DFT results

MgZn2SSe2 (space group Cm) by DFT (PBEsol) → mean atomic volume 22.4 Å^3/atom